DFT results

PBE gives Au4C3 [R-3m] (at 7.5 GPa) a mean atomic volume of 14.1 A^3/atom.